DFT results

Pb2OI2 (C2/m) / DFT (r2SCAN) / electronic part of the relative permittivity at the r²SCAN level 6.17
HgO6Ra2W (Fm-3m) / DFT (r2SCAN) / electronic part of the relative permittivity at the r²SCAN level 5.05
α-tristrontium phosphate / DFT (r2SCAN) / electronic part of the relative permittivity at the r²SCAN level 2.96
Mg3O12Sc2Si3 (Pnma) / DFT (r2SCAN) / electronic part of the relative permittivity at the r²SCAN level 3.03
Ac3K2Se6Tl (P-3m1) / DFT (r2SCAN) / electronic part of the relative permittivity at the r²SCAN level 5.12
Bi2O6Sr (P-31m) / DFT (r2SCAN) / electronic part of the relative permittivity at the r²SCAN level 4.05
bismuth selenide bromide (Pnma) / DFT (r2SCAN) / electronic part of the relative permittivity at the r²SCAN level 7.97
La3AgSnS7 (P63) / DFT (r2SCAN) / electronic part of the relative permittivity at the r²SCAN level 6.84